First-principles data

We ran DFT-HSE06 on orthorhombic NaNiO₂ (100) [Pmmn] (11.2 Å film) (remark: doubtful: it includes the strain energy of another functional's geometry) and found that its specific surface energy is 0.45 J/m^2.
We ran HISS on tetragonal Co₃Pd (100) [I4/mmm] (3.6 Å film) (remark: doubtful: it includes the strain energy of another functional's geometry) and found that its specific surface energy is 1.37 J/m^2.
We ran HSE03+SOC on tetragonal BaPdZnSb₂ (110) [P4/nmm] (4.8 Å film) (remark: doubtful: it includes the strain energy of another functional's geometry) and found that its specific surface energy is 0.62 J/m^2.
We ran BEEF-vdW on monoclinic Fe₄Pt₃Pd₂ (100) [C2/m] (8.0 Å film) (remark: doubtful: it includes the strain energy of another functional's geometry) and found that its specific surface energy is 1.90 J/m^2.
When monoclinic MnGa₂O₄ (010) [C2/m] (7.5 Å film) is calculated with HISS (remark: not the ground state; doubtful: it includes the strain energy of another functional's geometry), the specific surface energy is 1.33 J/m^2.
When the (010) surface of La8AgSn2 [C2/m] (8.0 Å film) is calculated with PET-MAD-S 1.6 (machine-learned potential), the specific surface energy is 0.76 J/m^2.
We ran DFT-PBEsol on paramontroseite VO₂ (100) [Pnma] (13.9 Å film) and found that its specific surface energy is 0.48 J/m^2.
We ran DFT-PBEsol on monoclinic SrCuTaS₄ (010) [P2₁/m] (8.3 Å film) and found that its specific surface energy is 0.15 J/m^2.
When tetragonal Ta₄Rh (110) [I4/m] (15.1 Å film) is calculated with DFT-r2SCAN, the specific surface energy is 3.53 J/m^2.
We ran DFT-r2SCAN on tetragonal CsBr₂ (110) [I4/mmm] (13.8 Å film) and found that its specific surface energy is 0.09 J/m^2.
We ran DFT-PBEsol on trigonal Ir₂Co₃Ag (112̄0) [P3m1] (6.6 Å film) and found that its specific surface energy is 2.52 J/m^2.
When the (100) surface of ZrCoGe [P4/nmm] (13.3 Å film) is calculated with DFT-PBEsol, the specific surface energy is 2.22 J/m^2.
We ran DFT (LDA) on orthorhombic Y₃GeTe₂ (100) [Immm] (4.2 Å film) (remark: doubtful: it includes the strain energy of another functional's geometry) and found that its specific surface energy is 1.07 J/m^2.
We ran PET-MAD-S 1.6 (machine-learned potential) on the (100) surface of CaPdPtGe2 [P4/nmm] (4.3 Å film) and found that its specific surface energy is 0.93 J/m^2.
We ran MACE-MPA-0 (machine-learned potential) on orthorhombic CoNiSi (001) [Pnma] (14.0 Å film) and found that its specific surface energy is 2.29 J/m^2.
We ran DFT-PBEsol on tetragonal MoFe₄ (101) [I4/m] (7.9 Å film) and found that its specific surface energy is 3.12 J/m^2.
When B2 ScPt (110) (13.8 Å film) is calculated with DFT-PBEsol, the specific surface energy is 1.29 J/m^2.
When the (11-20) surface of La2PdAgGe2 [P-6m2] (8.8 Å film) is calculated with SevenNet-l3i5 (machine-learned potential), the specific surface energy is 1.02 J/m^2.
We ran MACE-MPA-0 (machine-learned potential) on monoclinic ordered Hf₀.₅Zr₂.₅C₂ (100) [C2/m] (13.9 Å film) and found that its specific surface energy is 1.58 J/m^2.
We ran mBEEF on orthorhombic ordered Mg₀.₂Hg₀.₈Se₀.₂Te₀.₈ (010) [Imm2] (9.1 Å film) (remark: doubtful: it includes the strain energy of another functional's geometry) and found that its specific surface energy is 0.18 J/m^2.
When monoclinic Fe₅Sn (100) [C2/m] (14.3 Å film) is calculated with PET-OMat-S (machine-learned potential), the specific surface energy is 2.05 J/m^2.
When cubic Sc₂IrAg (110) [Fm3̄m] (4.6 Å film) is calculated with DFT-PBEsol, the specific surface energy is 1.32 J/m^2.
We ran DFT-r2SCAN on tetragonal Co₂Ni (110) [I4/mmm] (8.6 Å film) (remark: doubtful: it includes the strain energy of another functional's geometry) and found that its specific surface energy is 2.44 J/m^2.
We ran DFT-HSE06 on cubic Mg₂RhAu (110) [Fm3̄m] (8.9 Å film) (remark: doubtful: it includes the strain energy of another functional's geometry) and found that its specific surface energy is 1.18 J/m^2.
When the (10-10) surface of BaCa3Pd [P63/mmc] (14.1 Å film) is calculated with DFT-PBEsol, the specific surface energy is 0.41 J/m^2.
When the (101) surface of Ti6CSb2 [Fm-3m] (4.8 Å film) is calculated with DFT-PBEsol, the specific surface energy is 1.56 J/m^2.
We ran r2SCAN+rVV10 on trigonal CdCo₂F₆ (101̄0) [P3̄1m] (17.9 Å film) (remark: doubtful: it includes the strain energy of another functional's geometry) and found that its specific surface energy is 0.99 J/m^2.
When cubic Sr₂MgSn (110) [Fm3̄m] (17.0 Å film) is calculated with DFT-r2SCAN, the specific surface energy is 0.53 J/m^2.
When tetragonal ScAl₂Si (100) [I4̄m2] (9.7 Å film) is calculated with HISS (remark: doubtful: it includes the strain energy of another functional's geometry), the specific surface energy is 1.34 J/m^2.
We ran DFT-PBEsol on tetragonal Pt₃Ga (101) [I4/mcm] (9.0 Å film) and found that its specific surface energy is 1.79 J/m^2.
When tetragonal Zr₅Ru₄Cu (110) [P4/mmm] (9.1 Å film) is calculated with DFT-r2SCAN, the specific surface energy is 2.08 J/m^2.
When monoclinic Ta₂Mo (100) [C2/m] (4.0 Å film) is calculated with PET-OMAD-S (machine-learned potential), the specific surface energy is 3.04 J/m^2.